Simulation summary

crystal & space group & case & theory & result & measured \\
\hline
Cu$_2$SiS$_3$ & No. 36 & - & DFT-r2SCAN & volumetric mass density 3.99 g/cc; decomposition energy ΔE$_d$ (compound minus competing phases) 8 meV per atom; cohesive energy 4.09 eV/atom & density 3.81 g/cm³ (high-temperature form) \\
La16Pd15GeSb32 & I-42m & - & DFT-r2SCAN & volumetric mass density 7.77 g/cc; decomposition energy ΔE$_d$ (compound minus competing phases) 23 meV per atom; cohesive energy 4.24 eV/atom; total density of states (TDOS) at E$_F$ 0.55 per eV per atom & - \\
AlMoB MAB phase & - & - & DFT-r2SCAN & volumetric mass density 6.41 g/cc; decomposition energy ΔE$_d$ (compound minus competing phases) -44 meV per atom; cohesive energy 5.62 eV/atom; total density of states (TDOS) at E$_F$ 0.22 per eV per atom & density 6.373 g/cm³ \\
Zr$_4$C$_3$ & No. 12 & - & DFT-r2SCAN & volumetric mass density 6.38 g/cc; decomposition energy ΔE$_d$ (compound minus competing phases) 116 meV per atom; cohesive energy 7.32 eV/atom; total density of states (TDOS) at E$_F$ 0.32 per eV per atom & - \\
Zr$_5$Sb$_3$Se & No. 193 & - & r2SCAN+rVV10 & volumetric mass density 7.79 g/cc; decomposition energy ΔE$_d$ (compound minus competing phases) 29 meV per atom; cohesive energy 5.55 eV/atom; total density of states (TDOS) at E$_F$ 0.61 per eV per atom & - \\
Sr3Ga2O6 & R3c & - & DFT-r2SCAN & volumetric mass density 4.70 g/cc; decomposition energy ΔE$_d$ (compound minus competing phases) 19 meV per atom; cohesive energy 5.20 eV/atom & - \\
Hf2ZrAs & P42/n & - & DFT-r2SCAN & volumetric mass density 10.76 g/cc; decomposition energy ΔE$_d$ (compound minus competing phases) -11 meV per atom; cohesive energy 6.09 eV/atom; total density of states (TDOS) at E$_F$ 0.55 per eV per atom & - \\
HfIr3 & Pm-3m & - & DFT-r2SCAN & volumetric mass density 20.52 g/cc; decomposition energy ΔE$_d$ (compound minus competing phases) -132 meV per atom; cohesive energy 7.80 eV/atom; total density of states (TDOS) at E$_F$ 0.65 per eV per atom & - \\
Mg$_5$Pr$_4$Ge$_6$ & No. 36 & - & DFT-r2SCAN & volumetric mass density 5.19 g/cc; decomposition energy ΔE$_d$ (compound minus competing phases) -19 meV per atom; total density of states (TDOS) at E$_F$ 0.09 per eV per atom & - \\
silver sulfide & No. 19 & - & r2SCAN+rVV10 & volumetric mass density 7.65 g/cc; decomposition energy ΔE$_d$ (compound minus competing phases) -44 meV per atom; cohesive energy 3.24 eV/atom; total density of states (TDOS) at E$_F$ 0.02 per eV per atom & Ag2S (P21/c): density 7310 kg/m³, cohesive energy 3.03 eV per atom (heats of formation) \\
AlRuSc & No. 129 & - & DFT-r2SCAN & volumetric mass density 5.71 g/cc; decomposition energy ΔE$_d$ (compound minus competing phases) 60 meV per atom; cohesive energy 5.27 eV/atom & - \\
niobium indium carbide MAX phase & - & - & DFT-r2SCAN & volumetric mass density 8.20 g/cc; decomposition energy ΔE$_d$ (compound minus competing phases) -49 meV per atom; cohesive energy 6.23 eV/atom; total density of states (TDOS) at E$_F$ 0.42 per eV per atom & density 8.3 g/cm³ (theoretical density from lattice parameters) \\
Ta$_2$Zn$_3$O$_8$ & No. 15 & - & DFT-r2SCAN & volumetric mass density 7.16 g/cc; decomposition energy ΔE$_d$ (compound minus competing phases) -1 meV per atom; cohesive energy 5.75 eV/atom & - \\
Ti$_4$CeN$_6$ & No. 63 & - & DFT-r2SCAN & volumetric mass density 5.91 g/cc; decomposition energy ΔE$_d$ (compound minus competing phases) -3 meV per atom; cohesive energy 6.47 eV/atom; total density of states (TDOS) at E$_F$ 0.33 per eV per atom & - \\
VTiSiC & No. 164 & - & DFT-r2SCAN & volumetric mass density 4.80 g/cc; decomposition energy ΔE$_d$ (compound minus competing phases) 67 meV per atom; cohesive energy 6.13 eV/atom; total density of states (TDOS) at E$_F$ 0.38 per eV per atom & - \\
GaCuTi$_2$ & No. 123 & - & DFT-PBEsol & volumetric mass density 6.60 g/cc; decomposition energy ΔE$_d$ (compound minus competing phases) 31 meV per atom; total density of states (TDOS) at E$_F$ 1.27 per eV per atom & - \\
Al$_5$AgSe$_8$ & No. 216 & - & DFT-r2SCAN & volumetric mass density 4.74 g/cc; decomposition energy ΔE$_d$ (compound minus competing phases) 57 meV per atom; cohesive energy 3.81 eV/atom & - \\
InZnON & No. 29 & - & r2SCAN+rVV10 & volumetric mass density 6.43 g/cc; decomposition energy ΔE$_d$ (compound minus competing phases) 32 meV per atom; cohesive energy 3.85 eV/atom & - \\
OsMo7Se16 & P1 & no spin & r2SCAN+rVV10 & volumetric mass density 7.11 g/cc; cohesive energy 4.54 eV/atom & - \\
IrHo & No. 221 & - & DFT-r2SCAN & volumetric mass density 15.27 g/cc; decomposition energy ΔE$_d$ (compound minus competing phases) -22 meV per atom; total density of states (TDOS) at E$_F$ 0.27 per eV per atom & - \\
Na4Ti5O12 & P-3 & - & r2SCAN+rVV10 & volumetric mass density 3.76 g/cc; decomposition energy ΔE$_d$ (compound minus competing phases) -20 meV per atom; cohesive energy 6.04 eV/atom & - \\
PbSr$_2$N$_2$ & No. 135 & - & DFT-r2SCAN & volumetric mass density 6.54 g/cc; decomposition energy ΔE$_d$ (compound minus competing phases) 132 meV per atom; cohesive energy 3.75 eV/atom & - \\
In$_2$C$_3$N$_6$ & No. 167 & - & DFT-r2SCAN & volumetric mass density 3.75 g/cc; decomposition energy ΔE$_d$ (compound minus competing phases) -2 meV per atom; cohesive energy 5.16 eV/atom & - \\
Cd$_4$Zr$_3$ & No. 139 & - & r2SCAN+rVV10 & volumetric mass density 8.09 g/cc; decomposition energy ΔE$_d$ (compound minus competing phases) 6 meV per atom; cohesive energy 3.47 eV/atom; total density of states (TDOS) at E$_F$ 0.62 per eV per atom & - \\
NbCoLaCaO$_6$ & No. 7 & - & DFT-r2SCAN & volumetric mass density 5.75 g/cc; decomposition energy ΔE$_d$ (compound minus competing phases) 12 meV per atom; cohesive energy 6.36 eV/atom & - \\
Ta11VN12 & R32 & - & DFT-r2SCAN & volumetric mass density 14.41 g/cc; decomposition energy ΔE$_d$ (compound minus competing phases) 30 meV per atom; cohesive energy 7.56 eV/atom; total density of states (TDOS) at E$_F$ 0.03 per eV per atom & - \\
Ag5Ga & P-62m & - & r2SCAN+rVV10 & volumetric mass density 10.10 g/cc; decomposition energy ΔE$_d$ (compound minus competing phases) 13 meV per atom; cohesive energy 3.15 eV/atom; total density of states (TDOS) at E$_F$ 0.23 per eV per atom & - \\
Sc3Mn4Ge4 & Immm & - & DFT-r2SCAN & volumetric mass density 5.69 g/cc; decomposition energy ΔE$_d$ (compound minus competing phases) 5 meV per atom; cohesive energy 4.27 eV/atom; total density of states (TDOS) at E$_F$ 0.71 per eV per atom & - \\
IrPrBr & No. 164 & - & r2SCAN+D4 & volumetric mass density 7.97 g/cc; decomposition energy ΔE$_d$ (compound minus competing phases) -2 meV per atom; total density of states (TDOS) at E$_F$ 0.31 per eV per atom & - \\
ZrAuAl2 & P4/mmm & - & DFT-r2SCAN & volumetric mass density 8.17 g/cc; cohesive energy 4.68 eV/atom; total density of states (TDOS) at E$_F$ 0.39 per eV per atom & - \\
Zn$_3$Y & No. 62 & - & DFT-r2SCAN & volumetric mass density 6.56 g/cc; decomposition energy ΔE$_d$ (compound minus competing phases) -5 meV per atom; cohesive energy 2.54 eV/atom; total density of states (TDOS) at E$_F$ 0.42 per eV per atom & - \\
NbO(AsO4) & P4/nmm & - & DFT-r2SCAN & volumetric mass density 4.51 g/cc; cohesive energy 5.46 eV/atom & - \\